Ra2ZrSe4 (Pnma) | r2SCAN+rVV10 | net spin moment: 0.00 μ_B/atom
MgRh6As4 (R-3m) | DFT (r2SCAN) | net spin moment: 0.00 μ_B/atom